DFT results

1. tetragonal Al4Ru (101) [P-421c]: r2SCAN r²SCAN adsorption energy of O -1.91 eV
2. orthorhombic Pt2Ni3Fe3 (112) [Pmmm]: r2SCAN r²SCAN adsorption energy of O -0.75 eV, r²SCAN adsorption energy of N -0.30 eV, E_ads(N) − E_ads(O) (r2SCAN) 0.444 eV
3. orthorhombic Cu4Se5S (100) [Pmmn]: r2SCAN r²SCAN adsorption energy of O 1.949 eV, ΔE_OOH* (r2SCAN) 3.95 eV, r2SCAN adsorption energy of O relative to that of OOH -2.00 eV
4. L12 Sn3La (111) [Pm-3m], slab: large: r2SCAN r²SCAN adsorption energy of O -0.145 eV